rev-vdW-DF2 predicts that the band of the C-C stretch of CH bonded to two C and Ru (mixed with the bend of CH bonded to two C and Ru; the higher in wavenumber of 2 such; one mode per cell) at the reacting site after the step O-H* + Ru(EtCp)(dmpd) → O-Ru(EtCp)* + Hdmpd (dmpd = 2,4-dimethylpentadienyl) on (101) surface of α-cristobalite SiO2 with 4.9 Q³ silanols/nm² (slab model with a cell area of 1.6 nm²) (remark: such values missed their lab check in r2SCAN+rVV10; the product may have lower forms) has a band position (harmonic approximation) of 1439 cm-1.

HSE06 at r²SCAN's lattice predicts that the nitrogen-germanium pair (N(i)–Ge(Si)) in silicon-I (charge 0, Cs symmetry, local vibrational mode: the highest of 3 found about its light atoms) (remark: further local modes may be missing) has a harmonic frequency calculated in the 64-atom host supercell with one k-point of 907 cm-1.

PBEsol predicts that the band of the symmetric Si-C stretch of CH3 bonded to Si (mixed with the Si-N stretch of N bonded to two C and Si; one mode per cell) at the reacting site after the step N-H* + SiMe2(NMe2)2 → N-SiMe2(NMe2)* + HNMe2 on β-Si3N4(0001) (NH2: 6.0 nm⁻², NH: 6.0 nm⁻²) (slab model with a cell area of 1.5 nm²) (remark: such values missed their lab check in r2SCAN+rVV10; the product may have lower forms) has a band position (harmonic approximation) of 671 cm-1.

r²SCAN+rVV10 gives the band of the bend of OH bonded to two Al (mixed with the bend of CH bonded to two C and Hf; the 2nd highest in wavenumber of 4 such; 2 modes per cell) at the reacting site after the step O-H* + Hf(MeCp)2Me(OMe) → O-Hf(MeCp)2(OMe)* + CH4 on surface-hydroxylated α-Al2O3(0001) with bridge-bonded OH at an areal density of 15.3 nm⁻² (slab model with a cell area of 1.4 nm²) (remark: such values missed their lab check in r2SCAN+rVV10; the product may have lower forms) an intensity-weighted band centre (harmonic) of 896 cm-1.

RPBE at r²SCAN's lattice gives the hydrogen-beryllium pair (H(i)–Be(C)) in diamond (carbon) (charge -1, Cs symmetry, local vibrational mode: the highest of 3) a harmonic wavenumber ν̃ of 2737 cm-1.

PBEsol at r²SCAN's lattice predicts that the magnesium-arsenic pair (Mg(Si)–As(Si)) in 4H-silicon carbide (4H polytype, charge +1, Cs symmetry, local vibrational mode: the 3rd highest of 4, mostly of atoms other than the defect's Mg, in a phonon gap) (remark: its lab check passed, but had no case like this) has a harmonic wavenumber ν̃ of 650 cm-1.

RPBE at r²SCAN's lattice gives the titanium-carbon pair (Ti(Hf)–C(O)) in monoclinic hafnium oxide (charge +4, at a 3-fold site of O, C1 symmetry, local vibrational mode: the 2nd highest of 3, mainly a stretch of O-C) (remark: its lab check passed, but had no case like this) a harmonic wavenumber ν̃ of 1121 cm-1.

rev-vdW-DF2 gives the band of the up-and-down vibration of H bonded to three Mo (mixed with the in-plane vibration of H bonded to three Mo; 2 modes per cell) at the reacting site after the step H2 → H* + H* (H2 dissociates at a bond to H) on clean Mo(110) surface (slab model with a cell area of 1.1 nm²) (remark: such values missed their lab check in r2SCAN+rVV10; the product may have lower forms) an intensity-weighted band centre (harmonic) of 1160 cm-1.

RPBE at r²SCAN's lattice predicts that the tungsten-carbon pair (W(In)–C(O)) in c-indium oxide (charge +1, C1 symmetry, local vibrational mode: the 2nd highest of 2, mostly of atoms other than the defect's C) (remark: its lab check passed, but had no case like this; may lie within the host's longitudinal optical band) has a harmonic wavenumber ν̃ of 658 cm-1.